DFT results

Al2ZnP2S (P3m1) by HSE06 => assured hole density-of-states effective mass (HSE06) 1.07 m_e
zinc-blende AlP by HSE06 => assured hole density-of-states effective mass (HSE06) 1.58 m_e